Relaxed structures from a DFT study of SiH2Cl2 adsorbed on Co/Si-terminated CoSi(100) precovered with 1.9 (EtCp) per nm²

They can include metastable forms and reference structures, such as a clean host or a free molecule. Learned potentials proposed many of the starting structures, and made any amorphous part.

A slab (C21Cl2Co64H29Si65), relaxed in rev-vdW-DF2 with the first 64 atoms held:
181
Lattice="12.4992 0 0 0 12.4992 0 0 0 30" pbc="T T F"
Co 0 2.219 6
Co 6.25 2.219 6
Co 3.125 5.344 6
Co 9.374 5.344 6
Co 0 8.469 6
Co 6.25 8.469 6
Co 3.125 11.594 6
Co 9.374 11.594 6
Si 0.983 0 6.055
Si 7.232 0 6.055
Si 4.107 3.125 6.055
Si 10.357 3.125 6.055
Si 0.983 6.25 6.055
Si 7.232 6.25 6.055
Si 4.107 9.374 6.055
Si 10.357 9.374 6.055
Si 4.687 0.58 6.874
Si 10.937 0.58 6.874
Co 2.468 1.562 6.929
Co 8.718 1.562 6.929
Si 1.562 3.704 6.874
Si 7.812 3.704 6.874
Co 5.593 4.687 6.929
Co 11.842 4.687 6.929
Si 4.687 6.829 6.874
Si 10.937 6.829 6.874
Co 2.468 7.812 6.929
Co 8.718 7.812 6.929
Si 1.562 9.954 6.874
Si 7.812 9.954 6.874
Co 5.593 10.937 6.929
Co 11.842 10.937 6.929
Co 4.687 2.468 8.21
Co 10.937 2.468 8.21
Co 1.562 5.593 8.21
Co 7.812 5.593 8.21
Co 4.687 8.718 8.21
Co 10.937 8.718 8.21
Co 1.562 11.842 8.21
Co 7.812 11.842 8.21
Si 0.58 1.562 8.264
Si 6.829 1.562 8.264
Si 3.704 4.687 8.264
Si 9.954 4.687 8.264
Si 0.58 7.812 8.264
Si 6.829 7.812 8.264
Si 3.704 10.937 8.264
Si 9.954 10.937 8.264
Co 5.344 0 9.139
Co 11.594 0 9.139
Si 3.125 0.983 9.084
Si 9.374 0.983 9.084
Co 2.219 3.125 9.139
Co 8.469 3.125 9.139
Si 0 4.107 9.084
Si 6.25 4.107 9.084
Co 5.344 6.25 9.139
Co 11.594 6.25 9.139
Si 3.125 7.232 9.084
Si 9.374 7.232 9.084
Co 2.219 9.374 9.139
Co 8.469 9.374 9.139
Si 0 10.357 9.084
Si 6.25 10.357 9.084
Co 0.019 2.235 10.427
Co 6.259 2.232 10.424
Co 3.153 5.345 10.423
Co 9.395 5.348 10.42
Co 0.01 8.46 10.418
Co 6.263 8.462 10.419
Co 3.139 11.606 10.423
Co 9.388 11.591 10.417
Si 0.984 0.01 10.484
Si 7.235 0.003 10.483
Si 4.108 3.125 10.509
Si 10.364 3.13 10.496
Si 0.991 6.254 10.484
Si 7.233 6.251 10.493
Si 4.104 9.358 10.484
Si 10.354 9.356 10.49
Si 4.705 0.562 11.304
Si 10.945 0.575 11.296
Co 8.739 1.532 11.299
Si 1.604 3.69 11.331
Si 7.827 3.688 11.297
Co 11.86 4.689 11.339
Si 4.7 6.796 11.35
Si 10.953 6.803 11.347
Co 2.468 7.786 11.324
Co 8.721 7.778 11.329
Si 1.559 9.944 11.287
Si 7.82 9.945 11.285
Co 5.602 10.903 11.3
Co 11.845 10.908 11.291
Co 2.477 1.548 11.372
Co 5.604 4.675 11.363
Co 4.707 2.433 12.62
Co 10.998 2.492 12.621
Co 1.632 5.615 12.582
Co 7.877 5.594 12.594
Co 4.698 8.696 12.577
Co 10.947 8.693 12.592
Co 1.588 11.859 12.575
Co 7.869 11.874 12.588
Si 0.616 1.54 12.823
Si 6.856 1.537 12.848
Si 9.989 4.686 12.838
Si 3.721 10.92 12.816
Si 9.988 10.914 12.824
Si 3.727 4.651 12.869
Si 0.586 7.778 12.87
Si 6.839 7.772 12.858
Co 8.48 3.057 13.392
Si 0.128 4.053 13.437
Co 2.183 9.362 13.376
Co 8.446 9.361 13.374
Si 0.068 10.299 13.429
Si 6.341 10.274 13.422
Co 5.399 12.386 13.399
Co 11.588 12.442 13.391
Si 9.48 0.937 13.455
Si 6.373 4.014 13.473
Si 3.226 0.833 13.571
Co 2.213 3.056 13.572
Co 5.408 6.112 13.555
Co 11.661 6.105 13.572
Si 3.152 7.213 13.574
Si 9.401 7.202 13.59
H 5.453 0.022 15.275
H 8.857 9.611 15.331
C 1.863 2.043 15.434
C 10.717 5.901 15.439
C 4.498 6.035 15.449
H 2.409 9.599 15.378
C 2.775 0.856 15.519
H 0.785 1.948 15.568
H 10.572 4.841 15.65
C 5.693 6.767 15.646
C 9.585 6.885 15.556
C 3.357 7 15.554
H 4.373 4.981 15.66
C 11.917 6.621 15.676
C 2.624 3.181 15.799
H 2.365 12.38 15.806
H 0.374 6.155 15.913
H 6.659 6.315 15.864
H 2.2 4.153 16.05
H 8.642 6.544 15.999
H 2.417 6.668 16.013
C 5.33 8.131 15.993
C 3.965 8.265 15.996
H 10.923 10.881 16
C 4.017 1.356 16.126
H 6.782 2.013 16.099
C 11.563 7.976 16.067
C 10.2 8.125 16.065
H 3.81 10.394 16.131
C 3.933 2.724 16.227
H 6.042 8.935 16.187
C 3.166 9.504 16.214
C 5.224 0.508 16.293
H 12.285 8.759 16.298
C 9.398 9.357 16.299
H 4.747 3.363 16.567
H 7.323 0.493 16.839
C 6.485 1.202 16.783
C 10.173 10.585 16.753
H 9.501 11.442 16.902
H 4.996 12.12 16.913
H 8.568 9.136 16.997
C 2.393 9.521 17.538
H 1.737 10.403 17.605
H 1.77 8.621 17.653
H 10.699 10.391 17.701
H 6.331 1.633 17.784
H 3.094 9.549 18.385
Cl 0.611 4.944 19.75
Cl 1.642 7.902 20.944
Si 0.705 6.135 21.424
H 11.823 6.439 21.867
H 1.507 5.44 22.458

A slab (C21Cl2Co64H29Si65), relaxed in rev-vdW-DF2 with the first 64 atoms held:
181
Lattice="12.4992 0 0 0 12.4992 0 0 0 30" pbc="T T F"
Co 0 2.219 6
Co 6.25 2.219 6
Co 3.125 5.344 6
Co 9.374 5.344 6
Co 0 8.469 6
Co 6.25 8.469 6
Co 3.125 11.594 6
Co 9.374 11.594 6
Si 0.983 0 6.055
Si 7.232 0 6.055
Si 4.107 3.125 6.055
Si 10.357 3.125 6.055
Si 0.983 6.25 6.055
Si 7.232 6.25 6.055
Si 4.107 9.374 6.055
Si 10.357 9.374 6.055
Si 4.687 0.58 6.874
Si 10.937 0.58 6.874
Co 2.468 1.562 6.929
Co 8.718 1.562 6.929
Si 1.562 3.704 6.874
Si 7.812 3.704 6.874
Co 5.593 4.687 6.929
Co 11.842 4.687 6.929
Si 4.687 6.829 6.874
Si 10.937 6.829 6.874
Co 2.468 7.812 6.929
Co 8.718 7.812 6.929
Si 1.562 9.954 6.874
Si 7.812 9.954 6.874
Co 5.593 10.937 6.929
Co 11.842 10.937 6.929
Co 4.687 2.468 8.21
Co 10.937 2.468 8.21
Co 1.562 5.593 8.21
Co 7.812 5.593 8.21
Co 4.687 8.718 8.21
Co 10.937 8.718 8.21
Co 1.562 11.842 8.21
Co 7.812 11.842 8.21
Si 0.58 1.562 8.264
Si 6.829 1.562 8.264
Si 3.704 4.687 8.264
Si 9.954 4.687 8.264
Si 0.58 7.812 8.264
Si 6.829 7.812 8.264
Si 3.704 10.937 8.264
Si 9.954 10.937 8.264
Co 5.344 0 9.139
Co 11.594 0 9.139
Si 3.125 0.983 9.084
Si 9.374 0.983 9.084
Co 2.219 3.125 9.139
Co 8.469 3.125 9.139
Si 0 4.107 9.084
Si 6.25 4.107 9.084
Co 5.344 6.25 9.139
Co 11.594 6.25 9.139
Si 3.125 7.232 9.084
Si 9.374 7.232 9.084
Co 2.219 9.374 9.139
Co 8.469 9.374 9.139
Si 0 10.357 9.084
Si 6.25 10.357 9.084
Co 0.018 2.236 10.428
Co 6.258 2.232 10.423
Co 3.152 5.346 10.423
Co 9.395 5.348 10.421
Co 0.01 8.461 10.418
Co 6.263 8.463 10.419
Co 3.139 11.607 10.423
Co 9.388 11.591 10.417
Si 0.983 0.011 10.484
Si 7.235 0.003 10.483
Si 4.108 3.125 10.509
Si 10.364 3.131 10.496
Si 0.991 6.254 10.484
Si 7.233 6.251 10.493
Si 4.104 9.359 10.483
Si 10.354 9.356 10.49
Si 4.705 0.563 11.304
Si 10.944 0.574 11.295
Co 8.739 1.533 11.298
Si 1.603 3.69 11.331
Si 7.827 3.688 11.297
Co 11.859 4.69 11.339
Si 4.699 6.796 11.349
Si 10.952 6.804 11.346
Co 2.468 7.787 11.323
Co 8.721 7.779 11.328
Si 1.559 9.945 11.287
Si 7.82 9.945 11.286
Co 5.601 10.904 11.299
Co 11.845 10.908 11.291
Co 2.476 1.55 11.371
Co 5.604 4.675 11.362
Co 4.706 2.434 12.62
Co 10.996 2.49 12.621
Co 1.631 5.615 12.583
Co 7.877 5.593 12.593
Co 4.697 8.696 12.576
Co 10.946 8.693 12.592
Co 1.588 11.861 12.575
Co 7.868 11.873 12.588
Si 0.616 1.54 12.825
Si 6.855 1.537 12.848
Si 9.989 4.685 12.84
Si 3.721 10.921 12.816
Si 9.987 10.913 12.825
Si 3.726 4.652 12.868
Si 0.586 7.778 12.87
Si 6.839 7.772 12.857
Co 8.479 3.057 13.393
Si 0.125 4.052 13.437
Co 2.182 9.363 13.375
Co 8.445 9.36 13.376
Si 0.068 10.3 13.43
Si 6.34 10.273 13.421
Co 5.398 12.386 13.4
Co 11.587 12.441 13.391
Si 9.479 0.935 13.453
Si 6.373 4.013 13.471
Si 3.225 0.835 13.571
Co 2.212 3.057 13.575
Co 5.408 6.111 13.553
Co 11.66 6.107 13.573
Si 3.151 7.216 13.573
Si 9.399 7.201 13.588
H 5.453 0.029 15.277
H 8.841 9.607 15.33
C 1.859 2.04 15.435
C 10.715 5.902 15.441
C 4.497 6.027 15.442
H 2.435 9.61 15.381
C 2.773 0.856 15.519
H 0.781 1.943 15.569
C 5.695 6.755 15.641
C 9.579 6.883 15.556
C 3.359 6.996 15.55
H 10.575 4.843 15.657
H 4.368 4.974 15.653
C 11.913 6.628 15.676
C 2.616 3.18 15.802
H 2.365 12.378 15.805
H 0.37 6.165 15.918
H 6.657 6.298 15.864
H 8.635 6.539 15.994
H 2.418 6.666 16.007
C 5.336 8.118 15.995
C 3.972 8.258 15.998
H 10.909 10.878 16.006
C 4.013 1.358 16.128
H 6.776 2.022 16.105
H 2.19 4.15 16.056
C 11.553 7.983 16.064
C 10.189 8.125 16.065
C 3.927 2.725 16.229
H 6.05 8.919 16.192
C 3.178 9.498 16.226
H 3.828 10.385 16.165
C 5.222 0.512 16.295
H 12.271 8.772 16.287
C 9.382 9.355 16.298
H 4.739 3.365 16.574
H 7.321 0.501 16.842
C 6.481 1.209 16.787
C 10.152 10.586 16.752
H 9.476 11.443 16.89
H 4.995 12.124 16.914
H 8.552 9.13 16.994
C 2.382 9.497 17.535
H 1.737 8.609 17.608
H 1.744 10.391 17.612
H 10.667 10.398 17.708
H 6.327 1.637 17.789
H 3.064 9.486 18.399
H 10.691 5.76 19.642
Si 11.159 5.786 21.049
Cl 0.515 4.901 21.125
H 11.268 7.156 21.602
Cl 9.83 4.726 22.202
